- Zn₃In₂Se₆ (R3, rhombohedral): PET-OMat-S+D3(BJ) (machine-learned potential) shear modulus (Hill average) 21.53 GPa, Young's modulus (Hill average) 55.23 GPa, elastic constant C11 75.87 GPa, elastic constant C12 33.38 GPa, elastic constant C13 19.14 GPa, elastic constant C33 86.19 GPa